DFT results

Within r²SCAN, a Ga atom (with a share of the trapped electrons; neighbours O at 1.94, 1.95 and 2.05 Å; nearest metal Zn at 2.42 Å; 4.25 Å from the defect) at interstitial H (charge -1; as a hydroxyl; nearest metals Zn at 2.6 Å, Zn at 2.6 Å, Zn at 2.6 Å, Zn at 2.7 Å and Zn at 2.7 Å) in amorphous gallium zinc oxide with an atomic Ga:Zn ratio of 2:1 (remark: not checked against measurements; a learned potential made the glass; metals trap two of the electrons, and in HSE06 such forms are almost never as stable as charge +1; includes a lasting rearrangement of the glass; without the cell's charged background, about 0.2 eV higher per unit of positive charge; with the core hole its sign may differ) is found to have an initial-state Ga 1s binding-energy shift (relative to its element's mean in the defect-free film) of -0.14 eV and an initial-state Ga 1s binding-energy shift (relative to the same atom without the defect) of -0.18 eV. Within ωB97X-D3(BJ), gaseous IrO(OH)2⁻ (singlet, anion of: dihydroxooxoiridium) (remark: a ground state's spin is unsure) is found to have a zero-point energy of 0.829 eV, a lowest harmonic wavenumber of 188 cm-1 and a highest harmonic wavenumber of 3904 cm-1. a rutile TiO₂/SiO₂ (001) superlattice (1 and 1 cation planes in turn, stress-free, space group Cmmm, the ideal rutile cell's axes a ≤ b) was studied in r2SCAN+rVV10 (remark: this method missed its lab check; undoped rutile TiO2 comes out much too soft), where its soft-mode frequency along a equals 261 cm-1, its soft-mode frequency along b equals 261 cm-1, its soft-mode frequency along c equals 130 cm-1, its soft-mode share of the ionic permittivity along a equals 0.59, its soft-mode share of the ionic permittivity along b equals 0.59 and its soft-mode share of the ionic permittivity along c equals 0.89. Within RPBE//rev-vdW-DF2, *N₂O → *N₂ + *O on CO*-precovered Ru(0001), 7.9 CO* nm⁻² (cell cross-section 1.02 nm^2) (remark: the reactant is unbound in this method, so this means little) is found to have an activation barrier from the adsorbed reactant of 0.54 eV. A free-standing 1.73 nm diameter [100] nanowire of Al3Sc in Pm-3m (56 atoms per repeat, as Al42Sc14) was studied in r²SCAN (remark: not checked against measurements), where its excess energy over the bulk crystal (0 K) equals 0.407 eV/atom and its excess energy per nominal surface area (0 K) equals 1.65 J/m². the gas-phase reaction AuH⁻ → Au⁻ + H was studied in ωB97M-V//ωB97X-D3(BJ) (remark: not checked against measurements), where its dissociation energy at 0 K equals 1.75 eV. The reaction I* + H* → HI(g) (recombinative desorption) at two bonded surface atoms (Si-I and Si-H) on H-terminated Si(110) except at the reaction site (periodic surface cell, 1.25 nm²) was studied in RPBE//r2SCAN+rVV10 (remark: not checked against measurements; other bonds change too), where its reaction energy (to the separated products) equals 2.57 eV, its reaction energy (to the adsorbed products, before desorption) equals 2.34 eV and its desorption energy of the gaseous product equals 0.23 eV. Within HSE06 on r2SCAN geometries, an In atom (bonded to 5 O; 3.47 Å from the defect) at interstitial H (charge -1; as H on metal; nearest metals Ga at 1.5 Å, In at 3.0 Å, In at 3.0 Å, Ga at 3.1 Å and Ga at 3.2 Å) in amorphous In-Ga oxide (In:Ga = 1:2) (remark: such values missed their lab check, which had only other elements; a learned potential made the glass; usually not the lowest form at this charge) is found to have a quadrupole coupling C_Q of ¹¹⁵In of -224 MHz. half-Heusler MgAuSn in F-43m (r2SCAN structure) was studied in HSE, where its ballistic conductance per area (across the (001) plane) equals 0.629 ×10¹⁵ S/m², its ballistic conductance per area (across the (110) plane) equals 0.616 ×10¹⁵ S/m² and its ballistic conductance per area (across the (111) plane) equals 0.641 ×10¹⁵ S/m². The reaction O-H* + HfCpCl3 → O-Hf(C5H5)Cl2* + HCl (HfCpCl3 = trichloro(cyclopentadienyl)hafnium) at a full inhibitor layer of bis(dimethylamino)dimethylsilane (bound by SiMe2(NMe2)2 + H* → SiC4H12N* + C2H7N; 2.1 per nm²) on OH-terminated amorphous SiO₂ (4.1 OH nm⁻²) (simulation cell cross-section 1.45 nm²) was studied in r2SCAN+rVV10 (remark: one patch of a glass that a learned potential made; the slab has a lower form), where its Bader charge of the reacting Hf atom at the transition state equals 2.42 e and its Bader charge of the reacting Cl atom at the transition state equals -0.55 e. Hf-substituted rutile TiO₂ (3 Hf_Ti per 8-f.u. cell) (Imm2, one SQS realization at zero stress, a ≤ b in the ideal rutile setting) was studied in DFT-LDA (remark: the same calculation in r2SCAN+rVV10 missed its lab check; the cell is polar, so this may be a frozen ferroelectric's response; undoped rutile TiO2 comes out much too soft), where its soft-mode frequency along a equals 171 cm-1, its soft-mode frequency along b equals 171 cm-1, its soft-mode frequency along c equals 97 cm-1, its soft-mode share of the ionic permittivity along a equals 0.47, its soft-mode share of the ionic permittivity along b equals 0.47 and its soft-mode share of the ionic permittivity along c equals 0.14. Within r2SCAN+rVV10, a freestanding ZrO₂ membrane with (1̄11) faces and 6 cation layers, derived from the monoclinic P21/c polymorph (2 substitutional Al (Zr site, second cation layer) and 1 V_O per 44 Å² supercell, clean slab) (remark: this method missed its lab check; the doped film is only metastable with the dopants in the middle) is found to have a segregation energy from the film's middle (negative if favorable) of -0.467 eV per Al. Within transition-state theory on r2SCAN+rVV10, the reaction Ru(EtCp)2 → C14H17Ru* + H* (by C-H scission; Ru(EtCp)2 = bis(ethylcyclopentadienyl)ruthenium) at a full inhibitor layer of acetylacetone (enol) (bound by Hacac → C5H7O2* + ½ H2; 2.7 per nm²) on Co(0001) (clean surface) (surface cell area 1.47 nm², p = 10 Pa) (remark: not checked against measurements; assumes that the H is carried off; the inhibitors move aside, over an unknown barrier; with estimated vibrations) is found to have a log10 of the net rate per site in s⁻¹, ignoring competing reactions (150 °C) of -23.4, a log10 of the net rate per site in s⁻¹, ignoring competing reactions (250 °C) of -19.2 and a log10 of the net rate per site in s⁻¹, ignoring competing reactions (350 °C) of -16.3. the reaction SiH4* + Cl* → SiH3* + HCl* on Si-terminated C54-TiSi2(111) precovered with 7.3 Cl per nm² (cell cross-section 1.36 nm^2) was studied in r2SCAN+rVV10//rev-vdW-DF2 (remark: the same calculation in rev-vdW-DF2 missed its lab check on clean surfaces' barriers; the surface itself rearranges; the layer rearranges into a lower form than its reference; an adsorbed state may be short-lived; the layer has a lower arrangement that the search missed; the layer rearranges into a higher form than its reference, and a lower one may exist; may include a further rebuilding of the surface; a lower path may have been missed), where its activation barrier from the separately adsorbed reactants equals 1.66 eV and its reverse activation barrier from the separately adsorbed products equals 1.11 eV. an O vacancy in amorphous In-Ga-Zn oxide (In:Ga:Zn = 3:1:1) (168-atom sample no. 5) was studied in HISS + transition-state theory with r2SCAN prefactors (remark: a learned potential made the glass; not checked against measurements; corrected for the glass's own relaxation), where its log10 of the defect's diffusivity in cm²/s (charge +2, at 100 °C) equals -15.8, its log10 of the defect's diffusivity in cm²/s (charge +2, at 200 °C) equals -12.7, its log10 of the defect's diffusivity in cm²/s (charge +2, at 300 °C) equals -10.8 and its log10 of the defect's diffusivity in cm²/s (charge +2, at 400 °C) equals -9.4. Within r2SCAN+rVV10, the clean Ir(100) surface after uptake of 20.4 H atoms/nm² (1.18 nm^2 surface supercell) is found to have a number of broken back bonds in the cell of 0.0. Within PBEsol ΔSCF on r2SCAN+rVV10 geometries, an O atom (in CH3O; bonded to C, and to Ga of the surface; accepting an H bond from O) of reacted MeOH (split into CH3O (on Ga) and H (on O)) on amorphous InGaZnO₄ with a surface OH density of 6.9 nm⁻² (areal coverage of 0.86 per square nanometer) (remark: not checked against measurements; one small patch, and a learned potential made the glass; the surface is metastable, as it has a lower form; other products may be lower) is found to have a core-level O 1s binding-energy shift (relative to O bonded to H and C in gaseous MeOH) of -3.09 eV. Within r2SCAN+rVV10, adsorbed Au atom (Au_ad) on free-standing monolayer 1T-ZrS₂ (remark: depends on the cell's size; such values missed their lab check) is found to have a transition level above valence band (0/-1) of 1.67 eV, a transition level below conduction band (0/-1) of -0.14 eV and a transition level relative to the vacuum level (0/-1) of -5.12 eV. Within HSE06 + Boltzmann transport with a constant mean free path, YNiGe₃ in No. 65 (geometry optimized at the r²SCAN level, axis convention a < c < b) (remark: not checked against measurements) is found to have a transverse orbital magnetoresistance Δρ/ρ (averaged over three axes, with field times mean free path at 100 T nm) of 2.4 %, a transverse orbital magnetoresistance Δρ/ρ (averaged over three axes, with field times mean free path at 1000 T nm) of 63 %, a longitudinal orbital magnetoresistance Δρ/ρ (averaged over three axes, with field times mean free path at 100 T nm) of 0.93 % and a longitudinal orbital magnetoresistance Δρ/ρ (averaged over three axes, with field times mean free path at 1000 T nm) of 17 %. Al(N(CH₃)₂)Br₂* → Al(N(CH₃)₂)Br* + Br* on the Al-terminated γ-TiAl(110) surface was studied in harmonic transition-state theory on rev-vdW-DF2 (remark: this method missed its lab check on barriers), where its log10 of the forward rate constant in s⁻¹ (200 °C) equals 11.0, its log10 of the forward rate constant in s⁻¹ (300 °C) equals 11.3, its log10 of the forward rate constant in s⁻¹ (400 °C) equals 11.5, its log10 of the backward rate constant in s⁻¹ (300 °C, per site at unit coverages) equals 11.6 and its log10 of the reaction probability per collision from the gas (300 °C) equals 0.0. the capture of a free electron by vapor-phase H₃PO₄ with dissociation to PO(OH)₂⁻ + OH (parent molecule: phosphoric acid) was studied in PBE0-D3(BJ)//ωB97X-D3(BJ) (remark: not checked against measurements), where its thermochemical threshold energy at 0 K equals 2.76 eV. Within HSE, interstitial hydrogen in amorphous indium gallium zinc oxide (In:Ga:Zn = 1:3:2) (168-atom model no. 1) (remark: a learned potential made the glass; not checked against measurements; the RPA puts such levels lower in energy) is found to have a transition level below conduction band (+1/-1, between each charge's most stable site, counting only the hydride at -1) of -0.58 eV and a transition level below conduction band (+1/-1, between each charge's most stable site) of -0.37 eV. B at an interstitial site in baddeleyite-type HfO₂ (charge +2, spin 1/2, about C1 symmetry, nucleus: O with 4 Hf at 2.08 to 2.27 Å, 2.43 Å from the atom with the most spin) was studied in HSE (remark: this charge is never the stable one), where its principal ¹⁷O hyperfine value (smallest in size) equals -27.8 MHz, its principal ¹⁷O hyperfine value (middle in size) equals -27.8 MHz, its principal ¹⁷O hyperfine value (largest in size) equals -50.2 MHz and its core-polarization part of the isotropic ¹⁷O hyperfine coupling equals 5.30 MHz. polar orthorhombic (Pca21) Hf0.25Zr0.75O2 with uncompensated vacancies on 3.12% of the O sites (stress-free, one quasi-random Zr24Hf8O62 cell) was studied in r2SCAN+rVV10, where its volume per cation site equals 33.57 Å³ and its mean polar displacement of the anions from their fluorite sites equals 0.305 Å.